DFT results

formula & symmetry & system & theory & remark & result & lab value \\
\hline
body-centered cubic elemental barium & - & - & DFT-PBE & - & density of states within about 0.4 eV of the Fermi level 1.009 states/eV per atom; shear modulus (Hill average) 15.13 GPa; Young's modulus (Hill average) 35.90 GPa; elastic constant C11 35.32 GPa; elastic constant C12 10.94 GPa; elastic constant C44 17.48 GPa & shear modulus 4.86 GPa, Young's modulus 12.8 GPa (bcc), C11 12.6 GPa (single crystal), C12 8 GPa (single crystal), C44 10 GPa (bcc) \\
monoclinic Ag$_3$Cu$_3$AlSn & Pm & neutral aluminum antisite on the copper site (site 3 of 3), 32-atom cell & DFT-PBE & - & density of states within about 0.4 eV of the Fermi level 0.274 states/eV per atom & - \\
VMoS2Se2 & P-6m2 & - & MS2 & - & density of states within about 0.4 eV of the Fermi level 0.130 states/eV per atom; spin polarisation near the Fermi level -13.74 %; largest spin moment on one atom 0.993 μB & - \\
trigonal YAl$_2$Ge$_2$ & P$\bar{3}$m1 & arsenic on the germanium site, 1 in 12 & SCAN & - & density of states within about 0.4 eV of the Fermi level 0.301 states/eV per atom & - \\
trigonal platinum ditelluride & P$\bar{3}$m1 & neutral platinum self-interstitial, 27-atom cell & PW91 & - & density of states within about 0.4 eV of the Fermi level 0.434 states/eV per atom & - \\
zincblende Sn$_{0.5}$Ge$_{0.5}$ & - & indium on the tin site, 25% In & MS2 & - & density of states within about 0.4 eV of the Fermi level 0.308 states/eV per atom & - \\
SrCa3Pb12 & Im-3m & neutral Pb vacancy, 32-atom cell & DFT-PBE & doubtful & density of states within about 0.4 eV of the Fermi level 0.551 states/eV per atom & - \\
Nb2WMoS8 & Cm & - & optB88-vdW & doubtful & density of states within about 0.4 eV of the Fermi level 0.436 states/eV per atom & - \\